Q: What does RPA@r²SCAN give for tetragonal NbRh in P4/mmm?
A: The E_f is -0.44 eV per atom.

Task: estimate the r2SCAN result for rhombohedral AuInSn in R-3m.
Answer: E_f -0.19 eV per atom

Q: What does PBEsol give for rhombohedral CdIn4P4Se in R3m?
A: The E_f is -0.27 eV per atom.

Q: What does PET-OMAD-S (machine-learned potential) give for tetragonal CdZn2SSe2 in I-4m2?
A: The E_f is -0.66 eV per atom.